r2SCAN meta-GGA gives Ca2Mg3Ag in P63/mmc a states at the Fermi level of 0.66 per eV per atom.